An In-on-Ag substitution (In_Ag) in Ag2PtY in I4/mmm, no. 139 (site fraction 1/18) was studied in HSE06 hybrid DFT, where its substitution energy E_sub equals -0.03 eV.

Cd substituting for Ca (14-fold site) in Ca9Sn3O2 in P-3m1 (1 in 18) was studied in DFT (PBEsol), where its substitution energy E_sub equals 1.83 eV.

Cu substituting for Hg (site 3 of 5) in CdHg5Te6 in P1 (1 in 10) was studied in DFT (PBEsol), where its substitution energy E_sub equals 0.51 eV.

Within optB86b-vdW, a Ga-on-Zn substitution (Ga_Zn) in ZnNi4Mg in F-43m, no. 216 (site fraction 1/4) (remark: doubtful: it includes the strain energy of another functional's geometry) is found to have a substitution energy E_sub of -0.24 eV.

A Hg-on-In substitution (Hg_In) in InMnTi2 in P4/mmm, no. 123 (site fraction 1/8) was studied in DFT (PBEsol), where its substitution energy E_sub equals 0.03 eV.

A Hf-on-vanadium substitution (Hf_V) in Zn7V in Fm-3m, no. 225 (site fraction 1/4) was studied in AM05 (remark: doubtful: it includes the strain energy of another functional's geometry), where its substitution energy E_sub equals 0.12 eV.

A Sn-on-Al substitution (Sn_Al) (site 3 of 4) in Al8YCa3 in P3m1, no. 156 (site fraction 1/24) was studied in r2SCAN+SOC, where its substitution energy E_sub equals -0.07 eV.

A Ta-on-Nb substitution (Ta_Nb) (site 1 of 2) in NbC (niobium(IV) carbide) in P6_3/mmc, no. 194 (site fraction 1/24) was studied in HSE06 hybrid DFT (remark: doubtful: it includes the strain energy of another functional's geometry), where its substitution energy E_sub equals -0.01 eV.